DFT results

DFT (r2SCAN) gives ThCr2Si2-type PrCo2P2 a ρ of 6.91 g/cm^3, an E_compound − E_competing phases of 1 meV atom⁻¹ and a D(EF) of 0.47 per eV per atom.

DFT (r2SCAN) gives HfCuSi2 in P4/nmm a formation energy per atom of -0.47 eV atom⁻¹.